r2SCAN+rVV10 gives Li2ZnSnTe4 in I-42m (face: (1 1 8)) (remark: with most of the surface rearranged) a share of the equilibrium shape on {118} of 0.0 %.